Computed values

When a Cl-for-C substitution (Cl_C) in 4H-SiC (P63mc, No. 186) (at the h site of C, total magnetic moment 1 μ_B for q = +2 and 0 μ_B for q = +1) is calculated with HSE06 (remark: the spin is unsure; such values missed their lab check), the free-to-bound emission linewidth at 0 K (electron capture in charge state +2) is 0.30 eV and the PL FWHM (0 K, hole capture, initial charge +1) is 0.46 eV. When Re on Hf's site in monoclinic HfO2 (P21/c) (net spin 0 μB at charge -3 and 1 μB at charge -4, in a metastable form at charge -3) is calculated with r2SCAN (remark: one charge is never the lowest (negative U); a lower electronic state was found; the host also self-traps holes; such values missed their lab check), the PL FWHM (0 K, hole capture, initial charge -4) is 0.48 eV. When interstitial Zn in diamond cubic Si (Fd-3m) (net spin 1 μB at charge +1 and 0 μB at charge 0) is calculated with r2SCAN (remark: such values missed their lab check), the free-to-bound emission linewidth at 0 K (electron capture in charge state +1) is 0.04 eV and the PL FWHM (0 K, hole capture, initial charge 0) is 0.04 eV. When a Si–vacancy defect pair (Si_N–V_N) in beta-Si3N4 (on N bonded to 3 Si at 1.73 Å on average and N bonded to 3 Si at 1.74 Å on average, magnetization 0 μB per cell at charge +2 and 1 μB per cell at charge +1, not the lowest-energy form at charge +1) is calculated with HSE06 (remark: such values missed their lab check), the free-to-bound emission linewidth at 0 K (electron capture in charge state +2) is 0.53 eV and the PL FWHM (0 K, hole capture, initial charge +1) is 0.54 eV.